DFT results

r2SCAN+D3(BJ) gives monoclinic Hf$_2$S$_4$Se$_2$Zr (space group Cm) a hole mass (harmonic mean over directions) of 0.732 m_e, a highest zone-centre vibration of the computed cell of 315.4 cm⁻¹ and an energy of mixing from Hf3S4Se2 and Zr3S4Se2 in the P31m structure of 0.366 meV/atom.
DFT (r2SCAN) gives CaAl2C2 (space group P-3m1) a hole mass (harmonic mean over directions) of 0.475 m_e.
MS2 gives tetragonal Al$_2$SSi (space group I$\bar{4}$2d) a hole mass (harmonic mean over directions) of 0.650 m_e.
DFT (r2SCAN) gives rhombohedral Ag$_3$Na$_3$Sb$_2$ (space group R$\bar{3}$m) a hole mass (harmonic mean over directions) of 0.290 m_e.
DFT (LDA) gives orthorhombic MgO$_4$Sn$_3$ (space group Amm2) a hole mass (harmonic mean over directions) of 0.837 m_e.
DFT (r2SCAN) gives orthorhombic O$_2$PbSr (space group Pmmn) (remark: doubtful: two programs disagree under PBEsol) a hole mass (harmonic mean over directions) of 1.398 m_e.
DFT-PBEsol gives trigonal CaMg$_6$Sb$_6$Sr$_2$ (space group P$\bar{3}$1m) a hole mass (harmonic mean over directions) of 0.219 m_e, a shear modulus (Hill average) of 27.03 GPa, a Young's modulus (Hill average) of 66.56 GPa, a highest zone-centre vibration of the computed cell of 250.9 cm⁻¹, an energy of mixing from CaMg2Sb2 and SrMg2Sb2 in the P-3m1 structure of 3.476 meV/atom and a Poisson's ratio (Hill average) of 0.231.
TASK predicts that tetragonal CaHg$_2$Se$_5$Zn$_2$ (space group I$\bar{4}$m2) has a hole mass (harmonic mean over directions) of 0.641 m_e.
DFT (r2SCAN) predicts that tetragonal ordered CdSe$_{0.125}$Te$_{0.875}$ (space group P$\bar{4}$2m) has a hole mass (harmonic mean over directions) of 0.210 m_e.
TASK gives BeCdSnSiP4 (space group I-4) a hole mass (harmonic mean over directions) of 0.279 m_e.
r2SCAN+D3(BJ) predicts that rhombohedral Cl$_2$SSr$_2$ (space group R$\bar{3}$m) (remark: doubtful) has a hole mass (harmonic mean over directions) of 1.283 m_e.
DFT-PBEsol gives cubic Mg$_6$O$_8$Ti (space group Fm$\bar{3}$m) a hole mass (harmonic mean over directions) of 1.991 m_e, a shear modulus (Hill average) of 101.8 GPa, a Young's modulus (Hill average) of 246.0 GPa, an elastic constant C11 of 248.5 GPa and an elastic constant C12 of 86.44 GPa.
DFT (LDA) predicts that trigonal AlInN$_3$Sc (space group P3m1) has a hole mass (harmonic mean over directions) of 0.698 m_e.
DFT-PBEsol gives ZnSiN2 (space group R-3m) a hole mass (harmonic mean over directions) of 0.666 m_e, a shear modulus (Hill average) of 125.8 GPa, a Young's modulus (Hill average) of 323.4 GPa, an elastic constant C11 of 545.4 GPa and an elastic constant C12 of 132.9 GPa.
DFT (r2SCAN) gives monoclinic BeS$_2$Zn (space group Cm) a hole mass (harmonic mean over directions) of 0.500 m_e and a highest zone-centre vibration of the computed cell of 562.3 cm⁻¹.
DFT-PBEsol predicts that cubic AlCaH$_6$Na (space group F$\bar{4}$3m) has a hole mass (harmonic mean over directions) of 0.484 m_e, a shear modulus (Hill average) of 29.49 GPa, a Young's modulus (Hill average) of 71.19 GPa, an elastic constant C11 of 76.97 GPa and an elastic constant C12 of 22.22 GPa.